Computed values

When ZnGeAsP (P$\bar{4}$, no. 81) (superlattice period 2 + 2) is calculated with DFT (r2SCAN), the density is 4.783 g/cm3, the avg. NN distance r$_{NN}$ is 2.383 Å, the a is 5.557 Å, the cell parameter along the c axis is 10.97 Å, the average nearest-neighbor distance around P (CN = 4) is 2.364 Å and the average nearest-neighbor distance around As (CN = 4) is 2.430 Å.

When TaWMo$_{2}$As$_{2}$P$_{2}$ (Pm, no. 6) (superlattice period 1 + 1) is calculated with DFT (r2SCAN), the density is 10.23 g/cm3, the avg. NN distance r$_{NN}$ is 2.487 Å, the a is 5.723 Å, the cell length b is 3.294 Å, the cell parameter along the c axis is 6.618 Å and the conventional unit cell angle β is 90.02 deg.

We ran DFT-PBE on Co2NiPtCu4 (P4mm) (2 + 2 superlattice) and found that its density is 10.70 g/cm3, its avg. NN distance r$_{NN}$ is 2.526 Å, its a is 2.626 Å, its cell parameter along the c axis is 28.18 Å, its average nearest-neighbor distance around Ni (CN = 12) is 2.530 Å and its average nearest-neighbor distance around Pt (CN = 12) is 2.647 Å.

When hexagonal close-packed Nb is calculated with DFT-PBE, the density is 8.296 g/cm3, the avg. NN distance r$_{NN}$ is 2.863 Å, the a is 2.863 Å, the cell parameter along the c axis is 5.241 Å and the average nearest-neighbor distance around Nb (CN = 12) is 2.980 Å. In experiments on Nb (Im-3m), the density is 8.55 g/cm³ (annealed sheet).

We ran DFT (LDA) on K$_{2}$PtSeS (Pmmm, no. 47) (superlattice period 1 + 1) and found that its density is 5.338 g/cm3, its avg. NN distance r$_{NN}$ is 2.721 Å, its a is 3.651 Å, its cell length b is 7.012 Å, its cell parameter along the c axis is 9.339 Å and its average nearest-neighbor distance around S (CN = 2) is 2.365 Å.

When Ti2SeS (P21/c) (2 + 2 superlattice) is calculated with DFT-PBEsol, the density is 5.468 g/cm3, the avg. NN distance r$_{NN}$ is 2.441 Å, the a is 6.700 Å, the cell length b is 5.926 Å, the cell parameter along the c axis is 6.326 Å and the conventional unit cell angle β is 90.06 deg.

We ran DFT (r2SCAN) on HfSn$_{3}$Se$_{8}$ (R$\bar{3}$m, no. 166) and found that its density is 5.969 g/cm3, its avg. NN distance r$_{NN}$ is 2.702 Å, its a is 7.740 Å, its cell parameter along the c axis is 18.76 Å and its average nearest-neighbor distance around Se (CN = 3) is 2.716 Å.

We ran DFT (LDA) on MgSn$_{2}$I$_{3}$Br$_{3}$ (P31m, no. 157) (superlattice period 1 + 1) and found that its density is 4.947 g/cm3, its avg. NN distance r$_{NN}$ is 2.805 Å, its a is 7.305 Å, its cell parameter along the c axis is 6.407 Å, its average nearest-neighbor distance around Br (CN = 3) is 2.857 Å and its average nearest-neighbor distance around I (CN = 3) is 3.034 Å.